DFT results

MS-B86bl run on VHfS₄ (#82), ferromagnetic (001) planes stacked antiferromagnetically (remark: doubtful: so small a gap may close between the k-points) finished: computed band gap = 0.07 eV
r2SCAN+SOC run on InGa6P7 (R3) finished: computed band gap = 1.91 eV
QSGW run on InAlO3 (R3c) finished: computed band gap = 5.46 eV
HISS run on Ta5WMn4 (P4/mmm), at 12 GPa finished: computed band gap = 0.00 eV
MS-PBEl run on MoCo₄Al₅ (#123), -2% isotropic strain within the (100) plane finished: computed band gap = 0.00 eV
HSE06+D3 run on C₆H₈N₂O₄S (#11) finished: computed band gap = 4.74 eV
SCAN run on TaW2Pb (Ama2) finished: computed band gap = 0.00 eV
HSE06 run on ZrNb₃Se₈ (#166), +1.2% isotropic strain within the (0001) plane finished: computed band gap = 0.00 eV
HSE12s run on WMoO6, sheet finished: computed band gap = 2.89 eV
mBEEF run on hexagonal ZrO, under 10 GPa finished: computed band gap = 0.00 eV
HSE06 run on Si₂CSn (#25), under 1.5 GPa finished: computed band gap = 0.00 eV
HSEsol run on FePt3 (I4/mmm) finished: computed band gap = 0.00 eV